Calculated properties

| Crystal | Space group | Method | Remark | Mixing enthalpy with respect to P-62m TaVGe and P-62m TaVSi [meV atom⁻¹] |
|---|---|---|---|---|
| Ta3V3Si2Ge | P-6 | MS2 | doubtful: it includes the strain energy of another functional's geometry | -10.65 |